DFT results

Task: estimate the HSEsol result for monoclinic Ag2BiKNa3Sb (Pm, No. 6) (remark: doubtful: it includes the strain energy of another functional's geometry).
Answer: ΔE_mix vs. Amm2 Na4Ag2SbBi and Amm2 K4Ag2SbBi 18.28 meV atom⁻¹